DFT results

According to HSE06 on r2SCAN geometries, an O atom (bonded to 2 In and 2 Zn at 1.99 to 2.14 Å) in amorphous-phase InGaZnO4 (defect-free, melt-quenched sample 7) (remark: such values missed their lab check; a learned potential made the glass) has a NQCC C_Q for ¹⁷O of -2.86 MHz.